Calculated properties

DFT (LDA) run on GaN (wurtzite), B content 8.33% of cation sites, (0001) film with εxx = εyy = 0% in the film plane, one Ga44B4N48 SQS supercell, all dipoles reversed together via the layered hexagonal structure finished: switched charge density along c divided by two (Ps) = 140.8 μC/cm²
DFT (LDA) run on GaN (wurtzite), Y content 8.33% of cation sites, (0001) film with εxx = εyy = -1% in the film plane, one Ga44Y4N48 SQS supercell, all dipoles reversed together via the layered hexagonal structure finished: switched charge density along c divided by two (Ps) = 134.1 μC/cm²
DFT-PBEsol run on wurtzite Al0.67Sc0.33N with B on 8.33% of the cation sites, stress-free, one quasi-random Al28Sc16B4N48 cell, uniform polarization reversal through the layered hexagonal structure finished: switched charge density along c divided by two (Ps) = 96.5 μC/cm²
DFT-PBEsol run on wurtzite GaN with Sc on 16.7% of the cation sites, (0001) film at -3% biaxial strain, one quasi-random Ga40Sc8N48 cell, uniform polarization reversal through the layered hexagonal structure finished: switched charge density along c divided by two (Ps) = 139.6 μC/cm²
DFT-PBEsol run on wurtzite AlN with Ga on 50% of the cation sites, stress-free, one quasi-random Al24Ga24N48 cell, uniform polarization reversal through the layered hexagonal structure finished: switched charge density along c divided by two (Ps) = 134.9 μC/cm²
DFT-PBEsol run on wurtzite Al0.67Sc0.33N with Mg on 4.17% of the cation sites and O on 4.17% of the anion sites, stress-free, one quasi-random Al30Sc16Mg2N46O2 cell, uniform polarization reversal through the layered hexagonal structure finished: switched charge density along c divided by two (Ps) = 101.4 μC/cm²
DFT-PBEsol run on wurtzite-type Al0.83Sc0.17N with charge-balanced vacancy concentrations of 2.08% on the cation sublattice and 2.08% on the N sublattice, stress-free, one Al39Sc8N47 SQS, homogeneous ferroelectric reversal along the path through the layered-hexagonal nonpolar reference finished: switched charge density along c divided by two (Ps) = 114.0 μC/cm²
DFT-r2SCAN run on wurtzite GaN, (0001) film at -3% biaxial strain, uniform polarization reversal through the layered hexagonal structure finished: switched charge density along c divided by two (Ps) = 146.3 μC/cm²
r²SCAN+rVV10 run on wz-AlN:B (8.33 at.% of cations) with B in unbroken [0001] columns, homogeneous ferroelectric switching via the layered hexagonal (h-BN-like) state, Al44B4N48 supercell, zero external stress finished: switched charge density along c divided by two (Ps) = 138.5 μC/cm², mean anion travel with respect to the cation sublattice = 1.157 Å, average dynamical charge per anion along the switching path = -2.97 e
DFT-r2SCAN run on AlN (wurtzite), Y content 16.7% of cation sites, (0001) film with εxx = εyy = +3% in the film plane, one Al40Y8N48 SQS supercell, all dipoles reversed together via the layered hexagonal structure finished: switched charge density along c divided by two (Ps) = 104.9 μC/cm²
r²SCAN+rVV10 run on GaN (wurtzite), Sc content 50% of cation sites, (0001) film with εxx = εyy = +3% in the film plane, one Ga24Sc24N48 SQS supercell, all dipoles reversed together via the layered hexagonal structure finished: switched charge density along c divided by two (Ps) = 71.3 μC/cm², mean anion travel with respect to the cation sublattice = 0.679 Å, average dynamical charge per anion along the switching path = -3.32 e
DFT (LDA) run on ZnO (wurtzite), Mg content 58.3% of cation sites, stress-free, one Mg28Zn20O48 SQS, homogeneous ferroelectric reversal along the path through the layered-hexagonal nonpolar reference finished: switched charge density along c divided by two (Ps) = 81.3 μC/cm²